Compound & Space group & Case & Theory & Unit cell dimension c [Å] & Theoretical density [g/cm³] & ⟨dNN⟩ [Å] & Minimum distance from Al to its nearest neighbors [Å] & Maximum first-shell Al–neighbour separation r_max [Å] & Strain perpendicular to the (100) plane [%] \\
\hline
RhNiCu3Al5 & P4mm & under biaxial strain of -2% in the (100) plane & r²SCAN & 14.15 & 6.417 & 2.531 & 2.480 & 3.059 & 2.946 \\